Calculated properties

Compound & Symmetry & Theory & Formation energy per atom [eV/atom] \\
\hline
tetragonal Mo$_2$CeSi$_2$C & #123 & r2SCAN & -0.54 \\